Calculated properties

Q: What does DFT (r2SCAN) give for Pt$_{2}$NiSi$_{4}$ [R-3m, #166]?
A: The DOS at E$_{F}$ with SOC is 0.31 per eV per atom and the cohesive energy per atom with spin-orbit coupling (SOC) is 5.24 eV per atom.

Q: What does DFT (r2SCAN) give for ZnRh$_{3}$Ta$_{2}$ [P-3m1, #164]?
A: The DOS at E$_{F}$ with SOC is 0.57 per eV per atom and the cohesive energy per atom with spin-orbit coupling (SOC) is 5.89 eV per atom.

Task: estimate the r2SCAN+rVV10 result for HgS [P63/m].
Answer: DOS at E$_{F}$ with SOC 0.003 per eV per atom

Task: estimate the DFT (r2SCAN) result for SnPdRhLa [P-3m1, #164].
Answer: DOS at E$_{F}$ with SOC 0.64 per eV per atom

Q: What does r2SCAN+rVV10 give for TaSe$_{2}$ [C2/m, #12]?
A: The DOS at E$_{F}$ with SOC is 0.42 per eV per atom.

Task: estimate the r2SCAN+rVV10 result for Y5Te3 [P63/mcm].
Answer: DOS at E$_{F}$ with SOC 0.52 per eV per atom

Q: What does r2SCAN+rVV10 give for Y6Au2TeSe3 [C2/m]?
A: The DOS at E$_{F}$ with SOC is 0.41 per eV per atom.

Task: estimate the DFT (r2SCAN) result for Sn$_{13}$Fe$_{2}$ [P-1, #2].
Answer: DOS at E$_{F}$ with SOC 0.44 per eV per atom